Calculated properties

| crystal | space group | theory | average electron effective mass [mₑ] |
|---|---|---|---|
| LaGaSe2 | C2 | r²SCAN+rVV10 | 0.35 |